Simulation summary

| Formula | Space group | Case | Functional | Volume [A^3/atom] |
|---|---|---|---|---|
| VTi5ZrN7 | No. 160 | - | MACE-MPA-0 (machine-learned potential) | 9.8 |
| ordered In0.2Al0.8N | No. 44 | - | GGA-PBEsol | 11.3 |
| monoclinic germanium arsenide | No. 12 | - | rev-vdW-DF2 | 23.4 |
| Zr3AlO | No. 63 | (001) biaxial strain, ε = +1.5% | HSE12 | 17.3 |